Computed values

formula, symmetry, system, experimental value, theory, remark, surface energy γ [J m-2]
yttria (Y2O3), "R-3c, #167", "(0001) surface, 10.0 Å slab", "Y2O3 (cubic, Ia-3): mean surface energy = 1.66 J/m² (surface enthalpy)", LDA, doubtful: it includes the strain energy of another functional's geometry, 1.69
B2 AgSc, Pm-3m, "(110) surface, 9.6 Å film", -, PBEsol, -, 1.27
AgInSn, Amm2, "(010) surface, 5.2 Å film", -, r2SCAN, doubtful: it includes the strain energy of another functional's geometry, 0.56
Ga2 In1 P3(010) surface, "Imm2, #44", 11.8 Å slab, -, r2SCAN, doubtful: it includes the strain energy of another functional's geometry, 0.85
tetragonal platinum monosulfide(101) surface, -, 9.2 Å slab, -, PET-MAD-S 1.6 (machine-learned potential), -, 1.09
Al2 Co1 Ni1(110) surface, "P4/mmm, #123", 5.9 Å slab, -, MEAM (force field), -, 1.49
rhodium metal (Rh), "Fm-3m, #225", "(111) surface, 4.4 Å slab", -, PBEsol, -, 2.42
Al2 Co1 Cu1(010) surface, "Cmmm, #65", 9.8 Å slab, -, LDA, -, 2.26
lithium bismuthide (Li3Bi), "P63/mmc, #194", "(0001) surface, 8.5 Å slab", -, PBE, doubtful: it includes the strain energy of another functional's geometry, 0.32
CsCl-type YCu(110) surface, -, 9.7 Å slab, -, r2SCAN, doubtful: it includes the strain energy of another functional's geometry, 1.14
Co1 Ge2 Ru1 V2(100) surface, "Pmn21, #31", 5.7 Å slab, -, LDA, doubtful: it includes the strain energy of another functional's geometry, 2.29
Co2 Ni1 Si6(10-10) surface, "P-3m1, #164", 13.0 Å slab, -, MACE-MPA-0 (machine-learned potential), -, 1.64
Al1 N2 Sc1(11-20) surface, "R-3m, #166", 7.6 Å slab, -, LDA, doubtful: it includes the strain energy of another functional's geometry, 3.17
manganese(II) sulfide (MnS), "Fm-3m, #225", "(001) surface, 14.9 Å slab", -, LDA (VWN), not the ground state; doubtful: it includes the strain energy of another functional's geometry, 0.64
rutile TiO2, P42/mnm, "(001) surface, 8.9 Å film", "TiO2 (rutile, P42/mnm): mean surface energy = 2.2 J/m² (surface enthalpy)", PBEsol, doubtful: it includes the strain energy of another functional's geometry, 1.26
hexagonal niobium disilicide(0001) surface, -, 4.4 Å slab, -, PET-OMat-S (machine-learned potential), doubtful, 1.90
Hf1 Si2 Ti1(100) surface, "Pmn21, #31", 3.7 Å slab, -, PET-OMat-S (machine-learned potential), -, 1.89
PtNiGeSi, Pmc21, "(010) surface, 17.9 Å film", -, r2SCAN, -, 1.95
Pd1 Pt1 Si2(010) surface, "P21/m, #11", 7.1 Å slab, -, PBEsol, -, 1.69
chalcopyrite copper gallium selenide(110) surface, "I-42d, #122", 6.0 Å slab, -, PBEsol+U, doubtful: it includes the strain energy of another functional's geometry, 0.42
rock-salt sodium bromide(110) surface, "Fm-3m, #225", 16.7 Å slab, "NaBr (Fm-3m): surface energy = 0.178 J/m² ((001) face, extrapolated to 0 K, cleavage or contact angle)", PET-MAD-S 1.6+D3(BJ) (machine-learned potential), -, 0.43
Al6 Co1 Ni1 Ru4(010) surface, "Cmmm, #65", 12.4 Å slab, -, r2SCAN, doubtful: it includes the strain energy of another functional's geometry, 2.40
nickel disilicide (NiSi2), "I4/mcm, #140", "(100) surface, 5.5 Å slab", -, r2SCAN, -, 1.16
cobalt disilicide (CoSi2), "P4/mmm, #123", "(110) surface, 9.5 Å slab", -, PBEsol, -, 1.37
orthorhombic barium bromide(001) surface, "Pnma, #62", 4.9 Å slab, -, r2SCAN, -, 0.15
Ti1 W1(010) surface, "Cmmm, #65", 9.1 Å slab, -, EAM (force field), -, 1.93
Si6 Ta1 W2(100) surface, "C2/m, #12", 11.9 Å slab, -, PBEsol, -, 2.58
Ir3 V1(100) surface, "I4/mmm, #139", 7.6 Å slab, -, r2SCAN, doubtful: it includes the strain energy of another functional's geometry, 3.26
Al2 P1 Sb1(11-20) surface, "R3m, #160", 6.2 Å slab, -, PBE, doubtful: it includes the strain energy of another functional's geometry, 0.66
AlBN2, Cm, "(010) surface, 5.4 Å film", -, PBE, -, 1.47
Ge1 N4 Si2(010) surface, "P21/m, #11", 7.4 Å slab, -, PBE, doubtful: it includes the strain energy of another functional's geometry, 2.40
Au, Fm-3m, "(111) surface, 14.2 Å film", Au (Fm-3m): mean surface energy = 1.41 J/m² (near melting point), SevenNet-0 (machine-learned potential), -, 0.71